Task: estimate the ωB97X-D3(BJ) result for gaseous Mo(NtBu)Cl (name: (tert-butylimido)chloromolybdenum).
Answer: molybdenum–nitrogen distance 1.714 angstrom, molybdenum–chlorine distance 2.326 angstrom and θ(Cl–Mo–N) 150 °

Q: What does ωB97X-D3(BJ) give for gaseous Mo(N2)⁺ (sextet, cation of: (dinitrogen)molybdenum)?
A: The Mo–N interatomic distance (central atom to ligand) is 2.247 angstrom.

Task: estimate the ωB97X-D3(BJ) result for gaseous Mo(NMe2) (name: (dimethylamido)molybdenum).
Answer: molybdenum–nitrogen distance 1.964 angstrom

Q: What does ωB97X-D3(BJ) give for gaseous Mo(NtBu)(OH)⁻ (triplet, anion of: (tert-butylimido)(hydroxo)molybdenum)?
A: The molybdenum–nitrogen distance is 1.745 angstrom, the molybdenum–oxygen distance is 1.955 angstrom and the θ(N–Mo–O) is 164 °.